DFT results

[PBEsol+DMFT] orthorhombic GaTi3N [Cmcm]: largest lasting moment of a d shell in the paramagnet = 0.123 μB, largest instantaneous moment of a d shell = 1.582 μB, mass enhancement of the quasiparticles = 1.198
[DFT-PBEsol] orthorhombic In4AgNi7 [Imm2], P = 2.5 GPa: density of states within about 0.4 eV of the Fermi level = 0.688 states/eV per atom